{"formula": "bare Cu(111)", "case": "reaction C2F3O2* → C2F3O* + O* at a full inhibitor layer of CF3COOH (bound by CF3COOH → C2O2F3* + ½ H2; 6.1 per nm²), 1.48 nm² cell", "xc": "transition-state theory on optB88-vdW//r²SCAN+rVV10", "remark": "r2SCAN+rVV10 missed its lab check on layers' densities and losses; faster ways of decomposing weren't searched; other bonds change too; the product can fall back, so it assumes a further step that takes 1 s; the products may lie far above their lowest places", "log₁₀ of the net reaction rate per surface site (s⁻¹) at 150 °C, side reactions ignored": -23.3, "log₁₀ of the net reaction rate per surface site (s⁻¹) at 250 °C, side reactions ignored": -18.9, "log₁₀ of the net reaction rate per surface site (s⁻¹) at 350 °C, side reactions ignored": -15.8, "log₁₀ of the net reaction rate per surface site (s⁻¹) at 450 °C, side reactions ignored": -13.7}
{"formula": "amorphous SiO2 with 4.1 OH per nm²", "case": "reaction O-H* + MoO2Cl2 → O-MoO2Cl* + HCl at a full inhibitor layer of pivalic acid (bound by tBuCOOH + OH* → C5H9O2* + H2O; 2.8 per nm²), less one molecule per cell,, 1.45 nm² cell, gas at 10 Pa", "xc": "transition-state theory on optB88-vdW//r²SCAN+rVV10", "remark": "not checked against measurements; one patch of a glass that a learned potential made; the slab has a lower form; with estimated vibrations", "log₁₀ of the net reaction rate per surface site (s⁻¹) at 250 °C, side reactions ignored": -0.8, "log₁₀ of the net reaction rate per surface site (s⁻¹) at 400 °C, side reactions ignored": -0.9, "log₁₀ of the net reaction rate per surface site (s⁻¹) at 550 °C, side reactions ignored": -0.9}
{"formula": "OH-covered wurtzite CoO(0001) (5.7 bridging OH/nm²) as a model for the native oxide on Co", "case": "reaction [C5H7O2]* + Ru(EtCp)2 → EtCp* + [C5H7O2]Ru(EtCp)* (Ru(EtCp)2 = bis(ethylcyclopentadienyl)ruthenium) at a full inhibitor layer of acetylacetone (enol) (bound by Hacac + OH* → C5H7O2* + H2O; 2.8 per nm²), A = 1.40 nm², P = 10 Pa", "xc": "transition-state theory on optB88-vdW//r²SCAN+rVV10", "remark": "not checked against measurements; a structure isn't fully relaxed; from a constrained structure, not a true saddle; the final products' energy is unknown; this method nearly closes the oxide's gap; with estimated vibrations", "log₁₀ of the net reaction rate per surface site (s⁻¹) at 150 °C, side reactions ignored": -60.2, "log₁₀ of the net reaction rate per surface site (s⁻¹) at 250 °C, side reactions ignored": -48.9, "log₁₀ of the net reaction rate per surface site (s⁻¹) at 350 °C, side reactions ignored": -41.2}
{"formula": "amorphous Si₃N₄ with surface densities of 4.3 NH₂ and 4.3 NH per nm²", "case": "reaction N-H* + APTES → N-Si(OEt)2(C3H8N)* + EtOH (APTES = (3-aminopropyl)triethoxysilane), A = 1.16 nm², P = 10 Pa", "xc": "transition-state theory on optB88-vdW//r²SCAN+rVV10", "remark": "r2SCAN+rVV10 missed its lab check on sticking probabilities; a higher saddle may lie on the way; crowded by its periodic images; its edge-sharing tetrahedra may be unusually reactive; one patch of a glass that a learned potential made; the slab has a lower form; with estimated vibrations", "log₁₀ of the net reaction rate per surface site (s⁻¹) at 150 °C, side reactions ignored": -4.3, "log₁₀ of the net reaction rate per surface site (s⁻¹) at 250 °C, side reactions ignored": -3.7, "log₁₀ of the net reaction rate per surface site (s⁻¹) at 350 °C, side reactions ignored": -3.8, "log₁₀ of the net reaction rate per surface site (s⁻¹) at 450 °C, side reactions ignored": -3.9}